Simulation summary

According to r2SCAN, a Zn atom (bonded to 4 O; 3.70 Å from the defect) at an O vacancy holding one H (charge +1; as H on metal; the missing O was bonded to 2 Ga and 1 Zn; nearest metals Zn at 1.9 Å, Ga at 2.1 Å, Ga at 2.2 Å, Ga at 3.2 Å and Zn at 3.2 Å) in amorphous Ga-Zn oxide (Ga:Zn = 1:1) (remark: such values missed their lab check; a learned potential made the glass) has a ⁶⁷Zn quadrupolar coupling constant C_Q of 22.9 MHz and an EFG asymmetry parameter η of 0.76.
According to RPBE//rev-vdW-DF2, the reaction Al(N(CH3)2)2* → Al(N(CH3)2)* + N(CH3)2* on Al-terminated θ-CuAl2(001) (remark: the surface itself rearranges) has an activation energy from the adsorbed reactant of 0.85 eV.